(001) theta-Al2O3 surface (C2/m, No. 12), 10.9 Å slab / MACE-MPA-0 (machine-learned potential) / specific surface energy 1.35 J m-2; vs experiment: Al2O3 (phase not stated): mean surface energy 0.905 J/m² (polycrystal)
(110) CoFe2Ni surface (P4/mmm, No. 123), 4.0 Å slab / MEAM (force field) / specific surface energy 1.95 J m-2
(11-20) hcp Ru surface (P6_3/mmc, No. 194), 8.2 Å slab / DFT-PBE / specific surface energy 3.42 J m-2
BaNiS2 (P4/nmm), (100) surface, 8.7 Å film / DFT-r2SCAN (remark: doubtful: it includes the strain energy of another functional's geometry) / specific surface energy 0.70 J m-2
(010) Ni3Pd2PtSi3 surface (Amm2, No. 38), 15.9 Å slab / PET-OMAD-S (machine-learned potential) / specific surface energy 1.95 J m-2
(100) AsNb2P surface (Imm2, No. 44), 10.1 Å slab / PW91 (remark: doubtful: it includes the strain energy of another functional's geometry) / specific surface energy 2.37 J m-2
(11-20) Mg4S3Te surface (P3m1, No. 156), 10.4 Å slab / PET-OMat-S (machine-learned potential) / specific surface energy 0.36 J m-2
(001) GeSiTiZr surface (P2_1/m, No. 11), 13.6 Å slab / PW91 (remark: doubtful: it includes the strain energy of another functional's geometry) / specific surface energy 2.40 J m-2
PbBr2 (P42/mnm), (100) surface, 7.0 Å film / PET-OMAD-S (machine-learned potential) / specific surface energy 0.13 J m-2
ScInN2 (R-3m), (11-20) surface, 8.2 Å film / MACE-MPA-0 (machine-learned potential) / specific surface energy 1.77 J m-2
(110) CNTi2 surface (P4/mmm, No. 123), 4.3 Å slab / SevenNet-0 (machine-learned potential) / specific surface energy 1.64 J m-2
(110) zinc-blende AsGa surface, 4.1 Å slab / MS2 (remark: doubtful: it includes the strain energy of another functional's geometry) / specific surface energy 0.57 J m-2; vs experiment: surface energy 0.76 J/m² (single crystal, (110) face, double cantilever beam)
Cd3MgZn2O6 (P31m), (10-10) surface, 5.1 Å film / MACE-MPA-0 (machine-learned potential) / specific surface energy 0.68 J m-2
(100) O4TaY surface (P2_1, No. 4), 15.5 Å slab / RPBE (remark: doubtful: it includes the strain energy of another functional's geometry) / specific surface energy 0.90 J m-2
rock-salt ZrN (Fm-3m), (001) surface, 9.1 Å film / PET-MAD-S 1.6 (machine-learned potential) / specific surface energy 1.40 J m-2
(11-20) AsGaInP surface (P3m1, No. 156), 4.1 Å slab / PET-MAD-S 1.6 (machine-learned potential) / specific surface energy 0.53 J m-2
Ni3Cu2 (I4/mmm), (110) surface, 7.0 Å film / DFT-PBEsol / specific surface energy 2.36 J m-2
(110) chalcopyrite BCuS2 surface, 7.0 Å slab / DFT-PBEsol / specific surface energy 0.43 J m-2
(11-20) AlCu surface (P-6m2, No. 187), 13.8 Å slab / DFT-PBEsol (remark: doubtful: the k-mesh, or the interpolation on it, may be too coarse) / specific surface energy 1.23 J m-2
(010) Cd4PbS5 surface (C2/m, No. 12), 5.8 Å slab / DFT-r2SCAN / specific surface energy 0.80 J m-2
(010) HfSi4Ti surface (Amm2, No. 38), 5.4 Å slab / DFT-r2SCAN (remark: doubtful: it includes the strain energy of another functional's geometry) / specific surface energy 2.14 J m-2
(110) Co2NiSi3Ti3 surface (Amm2, No. 38), 6.9 Å slab / RPBE (remark: doubtful: it includes the strain energy of another functional's geometry) / specific surface energy 2.37 J m-2
V2CrFe (P4/mmm), (110) surface, 4.0 Å film / DFT-PBE (remark: doubtful: it includes the strain energy of another functional's geometry) / specific surface energy 2.81 J m-2
Au (Fm-3m), (111) surface, 14.1 Å film / EAM (force field) / specific surface energy 0.79 J m-2; vs experiment: Au (Fm-3m): mean surface energy 1.39 J/m² (at melting point)